First-principles data

SiO2 on Si(001) under 1.5% biaxial tension, O vacancy (charge 0; 2.6 Å into the amorphous SiO2 from the interface; nearest its centre are Si at 1.2 Å, Si at 1.5 Å and O at 2.1 Å) in a stack | PBEsol on HSE06 geometries (remark: atoms' shifts narrowly missed their lab check; one small model of the interface) | defect-induced initial-state O 1s core-level shift for one atom 3.4 Å from the defect center 0.05 eV | defect-induced initial-state Si 2p core-level shift for one atom 3.4 Å from the defect center 0.12 eV | defect-induced initial-state O 1s core-level shift for one atom 3.7 Å from the defect center 0.01 eV | defect-induced initial-state Si 2p core-level shift for one atom 3.8 Å from the defect center 0.04 eV | defect-induced initial-state O 1s core-level shift for one atom 3.8 Å from the defect center -0.05 eV | mean initial-state Si 2p core-level shift (CLS) in binding energy due to the defect for 3 atoms at 3.9 Å from its centre 0.01 eV
monoclinic HfO2(010) sandwiched between TiN(001) electrodes, O vacancy (4.2 Å into the monoclinic HfO2(010) from the electrode's outer plane; nearest its centre are O at 2.0 Å, Hf at 2.2 Å and O at 2.2 Å) in a stack | PBEsol on r2SCAN geometries (remark: atoms' shifts narrowly missed their lab check; one small model of the interface; the stack has a lower, rebuilt form; atoms move off their sites) | defect-induced initial-state O 1s core-level shift for one atom 2.0 Å from the defect center 0.42 eV | defect-induced initial-state Hf 4f core-level shift for one atom 2.2 Å from the defect center -0.08 eV | defect-induced initial-state O 1s core-level shift for one atom 2.2 Å from the defect center 0.37 eV | defect-induced initial-state Hf 4f core-level shift for one atom 2.4 Å from the defect center -0.12 eV | defect-induced initial-state O 1s core-level shift for one atom 2.5 Å from the defect center -0.86 eV | defect-induced initial-state O 1s core-level shift for one atom 2.7 Å from the defect center 0.04 eV
4H-SiC(11-20)/SiO2 interface structure, interstitial C (charge 0; 0.8 Å into the amorphous SiO2 from the interface; nearest its centre are C at 0.0 Å, O at 1.2 Å and C at 1.5 Å) in a stack | PBEsol on HSE06 geometries (remark: atoms' shifts narrowly missed their lab check; one small model of the interface; atoms move off their sites) | defect-induced initial-state O 1s core-level shift for one atom 1.2 Å from the defect center -0.72 eV | defect-induced initial-state C 1s core-level shift for one atom 1.5 Å from the defect center -1.06 eV | defect-induced initial-state Si 2p core-level shift for one atom 1.9 Å from the defect center -0.29 eV | defect-induced initial-state Si 2p core-level shift for one atom 2.4 Å from the defect center 0.32 eV | defect-induced initial-state O 1s core-level shift for one atom 2.6 Å from the defect center 0.19 eV | defect-induced initial-state Si 2p core-level shift for one atom 2.8 Å from the defect center 0.00 eV
monoclinic HfO2(001) on amorphous SiO2, interstitial H (charge +1; 0.4 Å into the amorphous SiO2 from the interface; nearest its centre are H at 0.0 Å, O at 1.0 Å and O at 2.2 Å) in a stack | PBEsol on HSE06 geometries (remark: atoms' shifts narrowly missed their lab check; one small model of the interface) | defect-induced initial-state O 1s core-level shift for one atom 1.0 Å from the defect center 1.69 eV | defect-induced initial-state O 1s core-level shift for one atom 2.2 Å from the defect center 0.43 eV | defect-induced initial-state O 1s core-level shift for one atom 2.4 Å from the defect center 0.46 eV | defect-induced initial-state Hf 4f core-level shift for one atom 2.5 Å from the defect center 0.69 eV | defect-induced initial-state Hf 4f core-level shift for one atom 2.6 Å from the defect center 0.70 eV | defect-induced initial-state O 1s core-level shift for one atom 2.8 Å from the defect center 0.30 eV
HfO2/SiO2 on a (001)-oriented silicon substrate, Si dangling bond (backed by two Si and one O) with added CH3 (charge 0; 0.2 Å into the amorphous SiO2 from the Si/SiO2 interface at the channel's upper face; nearest its centre are C at 0.2 Å, H at 1.1 Å and H at 1.2 Å) in a stack | PBEsol on HSE06 geometries (remark: atoms' shifts narrowly missed their lab check; one small model of the interface) | defect-induced initial-state O 1s core-level shift for one atom 3.4 Å from the defect center 0.08 eV | defect-induced initial-state Si 2p core-level shift for one atom 3.5 Å from the defect center 0.03 eV | mean initial-state Si 2p core-level shift (CLS) in binding energy due to the defect for 3 atoms at 3.6 Å from its centre 0.03 eV | initial-state ΔBE(Si 2p) due to the defect (single atom, lower ΔBE of 2 site types 3.7 Å from defect center) -0.01 eV | defect-induced initial-state Si 2p binding-energy shift for one atom 3.7 Å from the defect center (higher-valued of 2 site types at that distance) 0.06 eV | mean initial-state Si 2p core-level shift (CLS) in binding energy due to the defect for 2 atoms at 3.8 Å from its centre 0.02 eV